Ni$_6$Ge$_2$P in P$\bar{6}$2m, at 4 GPa | PBEsol | lattice constant a 6.071 Å | lattice constant c 3.141 Å | density 8.751 g/cm³ | mean distance to the nearest neighbour 2.267 Å | shortest distance from Ni to its first shell of neighbours 2.194 Å | longest distance from Ni to its first shell of neighbours 2.704 Å
Z phase (NbCrN) | PBE | lattice constant a 3.022 Å | lattice constant c 7.365 Å | density 7.844 g/cm³ | mean distance to the nearest neighbour 2.070 Å | shortest distance from Nb to its first shell of neighbours 2.154 Å | longest distance from Nb to its first shell of neighbours 2.317 Å; vs experimental value: a = 3.037, c = 7.391 Å (Z-phase)